Q: What does r2SCAN+rVV10 give for C2F2Hf2Ti (space group R-3m)?
A: The magnetic moment per atom is 0.0 μ_B/atom.